Computed values

## MgLaCu2 (P63/mmc), (10-10) surface, 4.0 Å film
HSE results
remark: doubtful
density of states within about 0.2 eV of the Fermi level: 0.819 states/eV per atom

## LaPtAlSi2 (I4mm), (100) surface, 10.9 Å film
r²SCAN+SOC results
work function: 3.84 eV

## TiNb(1 1 0) surface (I4/mmm), d_slab = 11.4 Å
r²SCAN+SOC results
work function: 3.42 eV

## Ca6GeO8 (Fm-3m), neutral Li interstitial, 30-atom cell, from the pure elements
DFT-LDA results
remark: doubtful: it includes the strain energy of another functional's geometry
defect formation energy: -0.41 eV

## Zn15In (P-6m2)
r²SCAN results
lattice constant a: 5.238 Å
lattice constant c: 10.37 Å

## Ni2ZrGe2(1 0 0) surface (P4/nmm), d_slab = 3.8 Å
r²SCAN+rVV10 results
work function: 4.57 eV

## Ca2AlGaO5 (P1)
r²SCAN results
density: 4.036 g/cm³
mean distance to the nearest neighbour: 1.941 Å
lattice constant a: 5.296 Å
lattice constant b: 5.498 Å
lattice constant c: 8.191 Å
mean distance from Ga to its 4 nearest neighbours: 1.901 Å

## niobium(1 1 1) surface (Fd-3m), d_slab = 15.4 Å
WC results
remark: doubtful
density of states within about 0.2 eV of the Fermi level: 0.954 states/eV per atom

## Hf2SnS5Se (Cm), 2D slab, 2 monolayers
HSE06+D3(BJ) results
calculated smallest direct gap: 2.004 eV

## ZrIrIn5 (P4/mmm), neutral Ir vacancy, 28-atom cell, from the pure elements
r²SCAN results
defect formation energy: 1.21 eV

## Ru2PtNiAl4 (R-3m)
HSE results
density of states within about 0.2 eV of the Fermi level: 0.275 states/eV per atom

## chalcopyrite zinc silicon arsenide (I-42d), Sn-for-Si substitution, 1/8 substitution
TASK results
onset of strong absorption (10 per μm): 2.732 eV
reflectance at 589 nm: 29.99 %
refractive index at 589 nm: 3.421
extinction coefficient at 589 nm: 0.013
refractive index at 193 nm: 1.839
extinction coefficient at 193 nm: 2.592